Calculations on rocksalt SrO with r2SCAN yield a 1D u_rms(Sr) at 0 K of 0.039 Å and a 1D u_rms(O) at 0 K of 0.061 Å. Calculations on YMgRh4In2 [P4/mmm] with r2SCAN yield a 1D u_rms(Y) at 0 K of 0.035 Å, a 1D u_rms(Mg) at 0 K of 0.054 Å, a 1D u_rms(Rh) at 0 K of 0.036 Å and a 1D u_rms(In) at 0 K of 0.034 Å. Calculations on spinel HgAl2Se4 with r2SCAN yield a 1D u_rms(Hg) at 0 K of 0.040 Å, a 1D u_rms(Al) at 0 K of 0.056 Å and a 1D u_rms(Se) at 0 K of 0.041 Å. With r2SCAN+rVV10, we obtain for RbI3 [Pnma] a 1D u_rms(Rb) at 0 K of 0.062 Å and a 1D u_rms(I) at 0 K of 0.052 Å. Calculations on Ba2ZnAsN [P21/m] with r2SCAN+rVV10 yield a 1D u_rms(Ba) at 0 K of 0.040 Å, a 1D u_rms(Zn) at 0 K of 0.045 Å, a 1D u_rms(As) at 0 K of 0.045 Å and a 1D u_rms(N) at 0 K of 0.067 Å. With r2SCAN, we obtain for La2Ti2O7 [P21] a 1D u_rms(La) at 0 K of 0.035 Å, a 1D u_rms(Ti) at 0 K of 0.039 Å and a 1D u_rms(O) at 0 K of 0.057 Å. Calculations on Mg2HgCdS4 [I-42m] with r2SCAN yield a 1D u_rms(Mg) at 0 K of 0.060 Å, a 1D u_rms(Hg) at 0 K of 0.045 Å, a 1D u_rms(Cd) at 0 K of 0.046 Å and a 1D u_rms(S) at 0 K of 0.054 Å. Calculations on K2MnS2 [Ibam] with r2SCAN+rVV10 yield a 1D u_rms(K) at 0 K of 0.065 Å, a 1D u_rms(Mn) at 0 K of 0.050 Å and a 1D u_rms(S) at 0 K of 0.060 Å. Calculations on Ba5Zn2(BO3)4F2 [C2/c] with r2SCAN yield a 1D u_rms(Ba) at 0 K of 0.038 Å, a 1D u_rms(Zn) at 0 K of 0.044 Å, a 1D u_rms(B) at 0 K of 0.055 Å, a 1D u_rms(O) at 0 K of 0.064 Å and a 1D u_rms(F) at 0 K of 0.067 Å. With r2SCAN, we obtain for BC8 Si a 1D u_rms(Si) at 0 K of 0.050 Å. With r2SCAN+U+rVV10, we obtain for Na3MoCl6 [P-31c] a 1D u_rms(Na) at 0 K of 0.074 Å, a 1D u_rms(Mo) at 0 K of 0.043 Å and a 1D u_rms(Cl) at 0 K of 0.064 Å. With r2SCAN, we obtain for Ba2ZrTiO6 [Fm-3m] a 1D u_rms(Ba) at 0 K of 0.035 Å, a 1D u_rms(Zr) at 0 K of 0.032 Å, a 1D u_rms(Ti) at 0 K of 0.039 Å and a 1D u_rms(O) at 0 K of 0.059 Å.